tetragonal SrTaIr(100) slab (#129), slab thickness = 6.8 Å by vdW-DF2 -> calculated band gap 0.00 eV
LaRhAl11 (P-1), neutral Rh interstitial, 26-atom cell by HSE12s -> density of states within about 0.4 eV of the Fermi level 0.315 states/eV per atom
orthorhombic Ru3CuAl4 (#47), Pb-on-Al substitution (Pb_Al) (next to 6 Al and 8 Ru), 1 in every 16 substituted by HSEsol -> density of states within about 0.4 eV of the Fermi level 0.175 states/eV per atom
triclinic Pb2SnS2Se (#1), neutral interstitial Sn (Sn_i), 36-atom supercell, referenced to the pure elements by PET-MAD-S 1.6 (machine-learned potential) -> formation energy 1.90 eV
monoclinic Fe2Pt2PdNi(010) slab (#8), slab thickness = 3.8 Å by HSE06 -> calculated band gap 0.00 eV
monoclinic Ba2ZnBi2 (#15), Sb-on-Zn substitution (Sb_Zn), 1 in every 6 substituted by PBEsol -> substitution energy 1.35 eV
Ti8Ru3Pd (P4/mmm), neutral Pd vacancy, 48-atom cell, from the pure elements by PBEsol -> formation energy 2.54 eV
AgGa2AsSe2 (I-4m2), Sn substituting for Ga, 1 in 10 by r²SCAN -> calculated widest gap near the Fermi level 0.208 eV, calculated gap between filled and empty levels 0.000 eV
orthorhombic Ta2Rh5Ni (#55) by LDA -> density of states within about 0.4 eV of the Fermi level 0.662 states/eV per atom
trigonal Ti3Pt2NiSi3 (#156), Ag-on-Pt substitution (Ag_Pt) (site 1 of 2), 1 in every 8 substituted by HSE06 -> calculated widest gap near the Fermi level 1.115 eV, calculated gap between filled and empty levels 0.000 eV
hexagonal V2Ir3Pt3 (#187) by OFR2 -> density of states within about 0.4 eV of the Fermi level 0.867 states/eV per atom
orthorhombic Hf3V2W4 (#71) by PBEsol -> density of states within about 0.4 eV of the Fermi level 1.011 states/eV per atom, energy of mixing from Hf5W4 and V5W4 in the I4/mmm structure 8.958 meV/atom